First-principles data

Compound, System, Method, Remark, Result
Pd in place of one Cu atom 5.4 Å below the Cu(100) surface, -, BEEF-vdW on rescaled rev-vdW-DF2 geometries, the same calculation in rev-vdW-DF2 missed its lab check on pure metals, formation energy of substitutional Pd on the Cu site (referenced to the elemental solids) -0.41 eV
substitutional Cu at the Ni site 1.4 Å below the Al-terminated NiAl(100) surface, -, RPBE on rescaled rev-vdW-DF2 geometries, the same calculation in rev-vdW-DF2 missed its lab check on pure metals; the clean slab may be magnetic, "ΔE for host + Cu(s) → host with Cu replacing one Ni + Ni(s, ferromagnetic) 0.86 eV"
In on Ta's site in amorphous Ru37Ta37N26, mean over sites, PBEsol on r2SCAN geometries, not checked against measurements; a learned potential made the glass; only 2 sites gave a value, substitution energy relative to bulk In and bulk Ta 2.80 eV
Pd replacing one Si atom at a depth of 3.1 Å in Ni-terminated δ-Ni2Si(100), axes chosen so that b < a < c, BEEF-vdW on rescaled rev-vdW-DF2 geometries, "the same calculation in rev-vdW-DF2 missed its lab check on pure metals; the clean slab may be magnetic; a whole plane shifted sideways, so it may depend on the slab's size", formation energy of substitutional Pd on the Si site (referenced to the elemental solids) 2.14 eV
stepped Mo(321) with one Mo atom at a depth of 0.7 Å replaced by Ir, -, rev-vdW-DF2, this method missed its lab check on pure metals, "formation energy of substitutional Ir on the Mo site (referenced to the elemental solids) -0.42 eV; impurity segregation energy, E(this site) − E(same site type 4.0 Å deep) -0.66 eV"
stepped Ru(10-15) with one Ru atom at a depth of 0.8 Å replaced by Mg, -, r2SCAN+rVV10 on rescaled rev-vdW-DF2 geometries, the same calculation in rev-vdW-DF2 missed its lab check on pure metals, "formation energy of substitutional Mg on the Ru site (referenced to the elemental solids) -0.90 eV; impurity segregation energy, E(this site) − E(same site type 3.9 Å deep) -1.38 eV"
La_W substitutional defect in amorphous Ni55W45, averaged over sites, RPBE on r2SCAN geometries, not checked against measurements; a learned potential made the glass; only 1 site gave a value, substitution energy relative to bulk La and bulk W 1.29 eV
Ta_Ni substitutional defect in amorphous Ni60Nb40, averaged over sites, PBEsol on r2SCAN geometries, not checked against measurements; a learned potential made the glass; only 2 sites gave a value, substitution energy relative to bulk Ta and bulk Ni 1.05 eV
single Nb_Si defect in the first atomic layer of Ti5Si3(0001) (Si/Ti termination), -, rev-vdW-DF2, this method missed its lab check on pure metals, "formation energy of substitutional Nb on the Si site (referenced to the elemental solids) 2.69 eV; impurity segregation energy, E(this site) − E(same site type 5.1 Å deep) -0.62 eV"
Rh substituting for one Al atom at a depth of 2.7 Å in Al-terminated γ-TiAl(110), planes indexed using the cell with four atoms, RPBE on rescaled rev-vdW-DF2 geometries, the same calculation in rev-vdW-DF2 missed its lab check on pure metals, "formation energy of substitutional Rh on the Al site (referenced to the elemental solids) -0.67 eV; impurity segregation energy, E(this site) − E(same site type 5.5 Å deep) -0.07 eV"
CoSi2(110) slab with one In atom substituted at the Si site 3.8 Å below its Co/Si-terminated surface, -, BEEF-vdW on rescaled rev-vdW-DF2 geometries, the same calculation in rev-vdW-DF2 missed its lab check on pure metals, "reaction energy of In-for-Si substitution by InH3 gas, with 3/2 H2(g) and solid Si as by-products -0.02 eV"
In_Ta substitutional defect in amorphous Cu50Ta50, averaged over sites, DFT (r2SCAN), not checked against measurements; a learned potential made the glass; only 2 sites gave a value, substitution energy relative to bulk In and bulk Ta 0.42 eV
Sn_W substitutional defect in amorphous W36Si14N50, averaged over sites, PBEsol on r2SCAN geometries, not checked against measurements; a learned potential made the glass; the glass settled further at some sites, substitution energy relative to bulk Sn and bulk W 1.58 eV
Si/Ti-terminated (131) surface of C54-type TiSi2 containing one Zn-on-Ti point defect 4.6 Å deep, axes chosen so that a < b < c, r2SCAN+rVV10 on rescaled rev-vdW-DF2 geometries, the same calculation in rev-vdW-DF2 missed its lab check on pure metals, formation energy of substitutional Zn on the Ti site (referenced to the elemental solids) 3.31 eV
Sb_Ru substitutional defect in amorphous Ru46W28N26, averaged over sites, PBEsol on r2SCAN geometries, not checked against measurements; a learned potential made the glass; only 2 sites gave a value, substitution energy relative to bulk Sb and bulk Ru 0.03 eV
single Ir-for-Si substitution in the top atomic layer of the Si-terminated (112) facet of tetragonal-phase WSi2, off-site relaxation of Ir, r2SCAN+rVV10 on rescaled rev-vdW-DF2 geometries, "the same calculation in rev-vdW-DF2 missed its lab check on pure metals; metastable, as the impurity lies over 1 eV lower away from the site", "formation energy of substitutional Ir on the Si site (referenced to the elemental solids) 1.01 eV; impurity segregation energy, E(this site) − E(same site type 4.4 Å deep) -1.54 eV"
Na_Pd substitutional defect in amorphous Pd80Si20, averaged over sites, RPBE on r2SCAN geometries, not checked against measurements; a learned potential made the glass, substitution energy relative to bulk Na and bulk Pd 0.65 eV
N-terminated ε-TaN(10-11) with one Ta atom 3.3 Å below the surface replaced by Sb, -, r2SCAN+rVV10 on rescaled rev-vdW-DF2 geometries, the same calculation in rev-vdW-DF2 missed its lab check on pure metals, "reaction energy of Sb-for-Ta substitution by SbH3 gas, with 3/2 H2(g) and solid Ta as by-products 3.74 eV"
Pd_Ru substitutional defect in amorphous Ru80P20, averaged over sites, PBEsol on r2SCAN geometries, not checked against measurements; a learned potential made the glass, substitution energy relative to bulk Pd and bulk Ru 0.08 eV
CoAl(110) slab with one Nb atom substituted at the Co site 2.1 Å below its Al/Co-terminated surface, -, r2SCAN+rVV10 on rescaled rev-vdW-DF2 geometries, "the same calculation in rev-vdW-DF2 missed its lab check on pure metals; the slab may have a lower magnetic state; run without spin, though it may be magnetic", "ΔE for host + Nb(s) → host with Nb replacing one Co + Co(s, ferromagnetic) 1.32 eV; impurity segregation energy, E(this site) − E(same site type 4.1 Å deep) -1.72 eV"
Rh in place of one Ru atom 2.1 Å below the Al/Ru-terminated RuAl(110) surface, -, BEEF-vdW on rescaled rev-vdW-DF2 geometries, the same calculation in rev-vdW-DF2 missed its lab check on pure metals, "formation energy of substitutional Rh on the Ru site (referenced to the elemental solids) -0.93 eV; impurity segregation energy, E(this site) − E(same site type 4.2 Å deep) 0.02 eV"
B on Ti's site in amorphous Ti35Al15N50, mean over sites, DFT (r2SCAN), not checked against measurements; a learned potential made the glass, substitution energy relative to bulk B and bulk Ti 2.52 eV
S in place of one Ti atom 0.2 Å below the TiN(100) surface, S relaxes off the site, RPBE on rescaled rev-vdW-DF2 geometries, "the same calculation in rev-vdW-DF2 missed its lab check on pure metals; run without spin, though it may be magnetic; metastable, as the impurity lies over 1 eV lower away from the site", "E_f(S_Ti) referenced to H2S(g) − H2(g) and solid Ti 4.78 eV; impurity segregation energy, E(this site) − E(same site type 4.2 Å deep) -2.91 eV"
Mg on Ru's site in amorphous Ru72B28, mean over sites, RPBE on r2SCAN geometries, not checked against measurements; a learned potential made the glass, substitution energy relative to bulk Mg and bulk Ru -0.05 eV
Zn_Ta substitutional defect in amorphous Cu50Ta50, averaged over sites, PBEsol on r2SCAN geometries, not checked against measurements; a learned potential made the glass; only 2 sites gave a value, substitution energy relative to bulk Zn and bulk Ta 0.26 eV
Zn_Ru substitutional defect in amorphous Ru46W28N26, averaged over sites, RPBE on r2SCAN geometries, not checked against measurements; a learned potential made the glass; only 2 sites gave a value, substitution energy relative to bulk Zn and bulk Ru 0.12 eV
substitutional Pd at the Nb site 1.2 Å below the Si-terminated NbSi2(10-12) surface, -, BEEF-vdW on rescaled rev-vdW-DF2 geometries, the same calculation in rev-vdW-DF2 missed its lab check on pure metals, "formation energy of substitutional Pd on the Nb site (referenced to the elemental solids) 0.56 eV; impurity segregation energy, E(this site) − E(same site type 4.1 Å deep) -1.29 eV"
La_Ir substitutional defect in amorphous Ir45Ta55, averaged over sites, PBEsol on r2SCAN geometries, not checked against measurements; a learned potential made the glass; only 2 sites gave a value, substitution energy relative to bulk La and bulk Ir 3.58 eV
W(100) with one top-layer W atom replaced by Al, -, RPBE on rescaled rev-vdW-DF2 geometries, the same calculation in rev-vdW-DF2 missed its lab check on pure metals, "formation energy of substitutional Al on the W site (referenced to the elemental solids) -1.34 eV; impurity segregation energy, E(this site) − E(same site type 4.6 Å deep) -1.81 eV"
Si-terminated ZrSi2(021) slab with Ti substituted at one Si site 5.3 Å below the surface, "lattice parameters c < a < b, Ti relaxed off-site", rev-vdW-DF2, this method missed its lab check on pure metals, formation energy of substitutional Ti on the Si site (referenced to the elemental solids) 1.88 eV
Mo substituting for one Si atom in the top layer of the Ni/Si-terminated NiSi(010) surface, axes chosen so that b < a < c, BEEF-vdW on rescaled rev-vdW-DF2 geometries, the same calculation in rev-vdW-DF2 missed its lab check on pure metals, "formation energy of substitutional Mo on the Si site (referenced to the elemental solids) 2.18 eV; impurity segregation energy, E(this site) − E(same site type 5.0 Å deep) -0.61 eV"
Hf in place of one Si atom 4.5 Å below the Si-terminated hexagonal MoSi2(10-11) surface, -, BEEF-vdW on rescaled rev-vdW-DF2 geometries, the same calculation in rev-vdW-DF2 missed its lab check on pure metals, formation energy of substitutional Hf on the Si site (referenced to the elemental solids) 1.46 eV